Simulation summary

| crystal | case | method | remark | result |
|---|---|---|---|---|
| N at the asymmetric 52.2° grain boundary (3 -4 0)/(2 -11 10) (Σ75) in bcc Mo | lowest arrangement found, 2.69 solute atoms per nm² | r2SCAN + Landauer transport | this method missed its lab check on pure metals' clean boundaries | impurity-induced excess boundary resistance (resistance × area) 0.11 fΩ m²; AR 1.05 fΩ m²; average reflection probability R for electrons incident from the (3 -4 0) grain 55.7 %; average reflection probability R for electrons incident from the (2 -11 10) grain 55.0 %; area-normalised Landauer conductance, G/A 0.5254 ×10¹⁵ S/m² |
| Ta-doped (10-11)[1-210] symmetric tilt grain boundary in hcp Ru | substituting for Ru, 2.53 solute atoms per nm² | r2SCAN + Landauer transport | this method missed its lab check on pure metals' clean boundaries; may not be converged | impurity-induced excess boundary resistance (resistance × area) 0.122 fΩ m²; AR 0.406 fΩ m²; R̄ 39.8 %; area-normalised Landauer conductance, G/A 0.9791 ×10¹⁵ S/m² |
| Zn at the Σ17 (410)[001] symmetric tilt grain boundary in fcc Cu | substituting for Cu, 1.26 solute atoms per nm² | r2SCAN + Landauer transport | this method missed its lab check on pure metals' clean boundaries; may not be converged | impurity-induced excess boundary resistance (resistance × area) -0.011 fΩ m²; AR 0.118 fΩ m²; R̄ 11.9 %; area-normalised Landauer conductance, G/A 1.001 ×10¹⁵ S/m² |